Computed values

According to HSE06 hybrid DFT, Si self-diffusion along the Σ9 (221)[1-10] symmetric tilt grain boundary in diamond-cubic Si (charge 0) (remark: not checked against measurements; not relaxed in its magnetic state; a lower path may exist) has an E$_m$ of the Si vacancy along [1$\bar{1}$0] of 0.69 eV and an E$_m$ of the Si vacancy along [11$\bar{4}$] of 1.08 eV.